DFT results

Within B2GP-PLYP-D3(BJ)//ωB97X-D3(BJ), the gas-phase ion-pair formation e⁻ + 1,3,5-C6H3F3 → C6H3F2⁺ (SMILES Fc1c[c]cc(F)c1) + F⁻ + e⁻ (parent molecule: 1,3,5-trifluorobenzene) (remark: not checked against measurements) is found to have a thermochemical threshold at 0 K of 10.94 eV.
the gas-phase ion-pair formation e⁻ + SnH2(NCMe) → SnH2⁻ + MeCN⁺ + e⁻ (NCMe: acetonitrile) was studied in PBE0-D3(BJ)//ωB97X-D3(BJ) (remark: not checked against measurements), where its thermochemical threshold at 0 K equals 11.19 eV.
the NO₂⁺ + H + 2e⁻ channel in electron ionization of gaseous HONO (parent molecule: nitrous acid) was studied in PBE0-D3(BJ)//ωB97X-D3(BJ), where its thermochemical threshold at 0 K equals 12.73 eV.
the gas-phase dissociative ionization e⁻ + AuCl(PH3) → AuCl⁺ + PH3 + 2 e⁻ was studied in CCSD(T)//ωB97X-D3(BJ) (remark: not checked against measurements), where its thermochemical threshold at 0 K equals 12.79 eV.